r²SCAN gives Na3Th2PuN6 [C2/m] a m*_DOS (electrons) of 1.8 m_e, an effective density of states for electrons at room temperature of 5.9e+19 cm⁻³, a spacing of the two lowest conduction bands in the spin channel of the CBM of 0.18 eV, an E_CBM(opposite spin) − E_CBM of 0.26 eV, a m_h* of 1.2 m_e and a m_dh* of 1.6 m_e.
r²SCAN+rVV10 gives ordered Rb1.5Na0.5S [Ibam] a m*_DOS (electrons) of 0.33 m_e, an effective density of states for electrons at room temperature of 4.8e+18 cm⁻³, an energy separation to the next conduction band of 1.37 eV, a m_h* of 5.0 m_e, a m_dh* of 6.1 m_e and a N_v at room temperature of 3.8e+20 cm⁻³.
r²SCAN+rVV10 gives Sb2S3 (diantimony trisulfide) [R-3m] a m*_DOS (electrons) of 0.34 m_e, an effective density of states for electrons at room temperature of 4.9e+18 cm⁻³, an energy separation to the next conduction band of 0.81 eV, a m_h* of 0.58 m_e, a m_dh* of 0.77 m_e and a N_v at room temperature of 1.7e+19 cm⁻³.
r²SCAN predicts that Li3ScP2 [P-3m1] has a m*_DOS (electrons) of 1.2 m_e, an effective density of states for electrons at room temperature of 3.2e+19 cm⁻³, an energy separation to the next conduction band of 1.76 eV, a m_h* of 0.32 m_e, a m_dh* of 0.48 m_e and a N_v at room temperature of 8.3e+18 cm⁻³.
r²SCAN gives CsSn2(AsO4)3 [R-3c] a m*_DOS (electrons) of 0.35 m_e, an effective density of states for electrons at room temperature of 5.1e+18 cm⁻³, an energy separation to the next conduction band of 1.93 eV, a m_h* of 14 m_e, a m_dh* of 11 m_e and a N_v at room temperature of 9.1e+20 cm⁻³.
r²SCAN+rVV10 predicts that C18H18O6Zn [C2] has a m*_DOS (electrons) of 7.1 m_e, an effective density of states for electrons at room temperature of 4.7e+20 cm⁻³, an energy separation to the next conduction band of 0.06 eV, a m_h* of 3.5 m_e, a m_dh* of 6.7 m_e and a N_v at room temperature of 4.3e+20 cm⁻³.
r²SCAN predicts that Fr3OsO4 [I4/mmm] has a m*_DOS (electrons) of 5.0 m_e, an effective density of states for electrons at room temperature of 2.8e+20 cm⁻³, a spacing of the two lowest conduction bands in the spin channel of the CBM of 0.04 eV, an E_CBM(opposite spin) − E_CBM of 0.20 eV, a m_h* of 9.0 m_e and a m_dh* of 4.2 m_e.
r²SCAN gives NaLi2TiF8 [P2/m] a m*_DOS (electrons) of 8.9 m_e, an effective density of states for electrons at room temperature of 6.6e+20 cm⁻³, a spacing of the two lowest conduction bands in the spin channel of the CBM of 2.85 eV, an E_CBM(opposite spin) − E_CBM of 2.95 eV, a m_h* of 16 m_e and a m_dh* of 11 m_e.
r²SCAN+rVV10 predicts that ordered SnSe0.75S0.25 [Pmn21] has a m*_DOS (electrons) of 0.74 m_e, an effective density of states for electrons at room temperature of 1.6e+19 cm⁻³, an energy separation to the next conduction band of 0.00 eV, a m_h* of 0.27 m_e, a m_dh* of 1.4 m_e and a N_v at room temperature of 4e+19 cm⁻³.
r²SCAN+rVV10 predicts that Rb2Pb3Cl8 [C2/m] has a m*_DOS (electrons) of 0.74 m_e, an effective density of states for electrons at room temperature of 1.6e+19 cm⁻³, an energy separation to the next conduction band of 0.83 eV, a m_h* of 6.9 m_e, a m_dh* of 8.5 m_e and a N_v at room temperature of 6.2e+20 cm⁻³.
r²SCAN gives Na2NpSnO6 [P21/c] a m*_DOS (electrons) of 2.3 m_e, an effective density of states for electrons at room temperature of 8.7e+19 cm⁻³, a spacing of the two lowest conduction bands in the spin channel of the CBM of 0.08 eV, a m_dh* of 38 m_e, a N_v at room temperature of 6e+21 cm⁻³ and a valence-band separation E_v1 − E_v2 within the VBM spin channel of 0.37 eV.
r²SCAN+rVV10 predicts that Li2SrPuBr8 [P-1] has a m*_DOS (electrons) of 9.6 m_e, an effective density of states for electrons at room temperature of 7.5e+20 cm⁻³, a spacing of the two lowest conduction bands in the spin channel of the CBM of 0.26 eV, an E_CBM(opposite spin) − E_CBM of 1.15 eV, a m_h* of 3.9 m_e and a m_dh* of 3.3 m_e.